## TlRa2Cu2CmO7 [Pmm2]
r2SCAN+U results
E_form: -2.0 eV per atom

## MnCoAl12 [Amm2]
r2SCAN meta-GGA results
partial DOS of Mn 3d states at EF per eV and Mn atom: 0.55
partial DOS of Co 3d states at EF per eV and Co atom: 0.39
partial DOS of Al 3p states at EF per eV and Al atom: 0.15

## Sc5Ti [Cmmm]
r2SCAN meta-GGA results
C_abs/V of a small sphere in water (400–700 nm): 18 μm²/μm³
C_abs/V of a small sphere in water (700–1350 nm): 6.7 μm²/μm³

## Cs3MnH6 [Fm-3m]
r2SCAN meta-GGA results
Vzz at the Mn nucleus: 0.00 ×10²¹ V/m²
Vzz at the H nucleus: 0.61 ×10²¹ V/m²
EFG asymmetry parameter η at the H site: 0.00
H quadrupolar coupling constant CQ (absolute value): 0.042 MHz
position of the highest-frequency peak in the hydrogen NQR spectrum: 0.031 MHz

## Rb2TlRhBr6 [Fm-3m]
r2SCAN+rVV10 results
Rb 4p electron count per atom (filled states): 6.0
rubidium 4p band centre (filled states only, valence band top at zero): -10.13 eV
Tl 6s electron count per atom (filled states): 1.8
thallium 6s band centre (filled states only, valence band top at zero): -3.88 eV
Tl 6p electron count per atom (filled states): 1.0
Rh 4d electron count per atom (filled states): 7.8

## Zr5Ru [C2/m]
r2SCAN meta-GGA results
stiffness coefficient c46: -13.4 GPa

## Hf3V8Mo [P3m1]
r2SCAN meta-GGA results
stiffness coefficient c11: 190 GPa
stiffness coefficient c12: 170 GPa
stiffness coefficient c13: 150 GPa
stiffness coefficient c33: 212 GPa
stiffness coefficient c44: 4.3 GPa
stiffness coefficient c14: -2.2 GPa

## Ca3Al2Sn4 [C2/m]
r2SCAN meta-GGA results
D(EF): 0.13 per eV per atom